Calculated properties

compound & symmetry & method & remark & ΔH$_{f}$ [eV per atom] \\
\hline
AgCu$_{2}$RbTeSe & Cm & MACE-MPA-0 (machine-learned potential) & - & -0.37 \\
RhScLiAs & F$\bar{4}$3m & r2SCAN & - & -0.93 \\
RaTe$_{3}$ & P$\bar{4}$2$_{1}$m & PBEsol+SOC & - & -0.87 \\
Ti2SiSn & I-4m2 & HSE06 & - & -0.37 \\
Pt$_{3}$Se$_{6}$S$_{2}$ & P1 & HSE06 & - & -0.19 \\
HfSrN$_{2}$ & P4/nmm & PBEsol & - & -1.48 \\
Ga$_{2}$B$_{3}$P$_{5}$ & Imm2 & r2SCAN & - & -0.33 \\
Cs$_{3}$Fr$_{2}$HBr$_{4}$ & Cm & AM05 & doubtful: it includes the strain energy of another functional's geometry & -1.44 \\
Al$_{2}$Ga$_{2}$PAs$_{3}$ & Amm2 & HSE06 & doubtful: it includes the strain energy of another functional's geometry & -0.56 \\
Sn$_{2}$HgPb$_{3}$Te$_{6}$ & Amm2 & PET-OMAD-S (machine-learned potential) & - & -0.28 \\
Ga$_{3}$AlTeSe$_{2}$S & Pm & PET-MAD-S 1.6+D3(BJ) (machine-learned potential) & - & -0.67 \\
Bi3O4Br & P4/mmm & LDA & - & -1.48 \\